Crystal; Space group; Case; measured; Method; Bulk modulus [GPa]
rocksalt indium(III) nitride; Fm-3m; pressure: 1 GPa; InN (rocksalt, Fm-3m) at ambient pressure: bulk modulus = 170 GPa; DFT (PBEsol); 183
CsLi2I3; P-4m2; -; -; SevenNet-0 (machine-learned potential); 11
Zr2Co2Cu; Immm; -; -; PET-OMat-S (machine-learned potential); 144
Zn3Al2O6; R3m; -; -; MACE-MPA-0 (machine-learned potential); 165